First-principles data

Calculations on Pd3Cu [Pm-3m] with PET-OMAD-S (machine-learned potential) yield a lowest optical phonon at the zone centre (negative if imaginary) of 149.3 cm⁻¹.
Calculations on CdSn4Te5 [I4] with PET-OMAD-S (machine-learned potential) yield a lowest optical phonon at the zone centre (negative if imaginary) of 20.72 cm⁻¹.
With PBEsol, we obtain for the indium gallium aluminum arsenide InGaAlAs3 [P3m1] a lowest optical phonon at the zone centre (negative if imaginary) of 43.95 cm⁻¹.
With PET-OMat-S (machine-learned potential), we obtain for the hafnium cobalt phosphide HfCo2P2 [P-3m1] a lowest optical phonon at the zone centre (negative if imaginary) of 142.1 cm⁻¹.
With PET-OMat-S (machine-learned potential), we obtain for the Nb-Au compound NbAu [P4/mmm] a lowest optical phonon at the zone centre (negative if imaginary) of 119.6 cm⁻¹.
With PBEsol, we obtain for the strontium iridium cobalt oxide SrIrCoO6 [P312] a lowest optical phonon at the zone centre (negative if imaginary) of 112.8 cm⁻¹.
With PBEsol, we obtain for CaAg2SnS4 [I-42m] a lowest optical phonon at the zone centre (negative if imaginary) of 33.79 cm⁻¹.
With PET-OMat-S (machine-learned potential), we obtain for In5PAs3Sb [Imm2] a lowest optical phonon at the zone centre (negative if imaginary) of 37.16 cm⁻¹.